{"formula": "amorphous InGaZnO4", "case": "In atom (bonded to 6 O; to 5 O without the defect; 3.95 Å from the defect) at an O vacancy holding two H (charge 0; as two H on metals; the missing O was bonded to 1 Ga and 2 Zn; nearest metals Zn at 1.5 Å, Zn at 2.7 Å, Zn at 2.8 Å, Zn at 3.5 Å and Ga at 3.5 Å)", "xc": "r²SCAN", "remark": "not checked against measurements; a learned potential made the glass; the structure isn't a minimum in HSE06; includes a lasting rearrangement of the glass; with the core hole its sign may differ", "initial-state ΔBE(In 1s) vs. the In mean in the defect-free film [eV]": -0.04, "initial-state In 1s core-level shift (CLS) from the same atom's binding energy in the pristine structure [eV]": 0.02}